1. Cl/Si(001)-(2×1), Cl-covered everywhere but the reaction site, reaction SiH3CH3(g) → SiH2CH3* + H* (dissociative adsorption) at the two atoms of one dimer (bare Si and bare Si), 2.36 nm² surface cell: r2SCAN+rVV10 r(Si-Si), bond formed, in the product geometry 2.37 Å, bond distance of the new H-Si bond in the product state 1.49 Å
2. otherwise H-covered 4H-SiC(11-20), reaction SiHCl(g) → SiHCl* (addition to dangling bonds; the Si atom bridges the two sites) at two bonded surface atoms (bare Si and bare C), 1.07 nm² cell: r2SCAN+rVV10 r(Si-Si), bond formed, in the product geometry 2.26 Å, bond distance of the new Si-C bond in the product state 1.90 Å